Computed values

| compound | symmetry | case | method | remark | isotropic hyperfine coupling constant of ⁶⁷Zn [MHz] | ⁶⁷Zn anisotropic hyperfine constant b (A∥ = a + 2b) [MHz] |
|---|---|---|---|---|---|---|
| wurtzite ZnO | P63mc | Au on Zn's site, charge +2, spin 1/2, about Cs symmetry, nucleus: Zn with 4 O at 1.93 to 2.05 Å, 2.03 Å from the atom with the most spin | DD-PBE0 on HSE06 geometries | the isotropic part lacks core polarization | -10.2 | 0.51 |
| indium gallium zinc oxide (InGaZnO$_{4}$) | P2/m, monoclinic | point defect Fe$_\text{Ga}$, Ga and Zn ordered in rows, charge 0, spin 5/2, about Cs symmetry, nucleus: Zn with 4 O at 1.97 to 2.00 Å, 3.32 Å from the atom with the most spin, mean of 2 alike | PBEsol on HSE06 geometries | the isotropic part lacks core polarization | 2.14 | 0.33 |